Calculated properties

With hybrid DFT (HSE06), we obtain for a vacancy–H defect pair (V_Ge–H_i) in tetragonal GeO2 (remark: v_Ge–H_i can rearrange into a lower defect) a magnetic moment (q = -2) of 1 μB and a magnetic moment (q = -3) of 0 μB.
With hybrid DFT (HSE06), we obtain for a N–vacancy defect pair (N_O–V_O) in hexagonal La2O3 (remark: a level of N_O–v_O may be missing; another spin is within 0.1 eV) a magnetic moment (q = -3) of 2 μB.
With hybrid DFT (HSE06), we obtain for a Hf monovacancy in HfO2 [Pca21, #29] (remark: v_Hf can rearrange into a lower defect) a magnetic moment (q = -2) of 0 μB.
With hybrid DFT (HSE06), we obtain for interstitial C next to interstitial F in 4H-SiC [P63mc] (remark: the host may rearrange around C_i–F_i(+3)) a magnetic moment (q = +3) of 0 μB.
With hybrid DFT (HSE06), we obtain for a Cl substitutional on O in sapphire (Al2O3) a magnetic moment (q = +1) of 0 μB.
Calculations on C on B's site next to O on N's site in BN [F-43m] with hybrid DFT (HSE06) (remark: C_B–O_N(-3) has rearranged away from the named sites; some electrons of C_B–O_N(-3) may be the host's own) yield a magnetic moment (q = -3) of 1 μB.
Calculations on a Ga monovacancy in ZnGaInO4 [P2/m, #10] (modeled as an ordered alloy) with hybrid DFT (HSE06) (remark: v_Ga can rearrange into a lower defect) yield a magnetic moment (q = -3) of 0 μB.
With hybrid DFT (HSE06), we obtain for a Ge–La defect pair (Ge_Zr–La_Zr) in monoclinic ZrO2 [P21/c, #14] (remark: the host may rearrange around Ge_Zr–La_Zr(+1)) a magnetic moment (q = +1) of 2 μB.
Calculations on a Ga–Zn defect pair (Ga_In–Zn_In) in bixbyite In2O3 [Ia-3, #206] with hybrid DFT (HSE06) yield a magnetic moment (q = 0) of 1 μB and a magnetic moment (q = -1) of 0 μB.
Calculations on Mg on Si's site next to Zr on Si's site in α-quartz SiO2 [P3221] with hybrid DFT (HSE06) yield a magnetic moment (q = -2) of 0 μB.
Calculations on an In–Si defect pair (In_Ga–Si_As) in zinc-blende GaAs with hybrid DFT (HSE06) yield a magnetic moment (q = -1) of 0 μB.
With hybrid DFT (HSE06), we obtain for a Mg–Sn defect pair (Mg_Ga–Sn_Ga) in beta-Ga2O3 [C2/m, #12] a magnetic moment (q = +1) of 1 μB and a magnetic moment (q = 0) of 0 μB.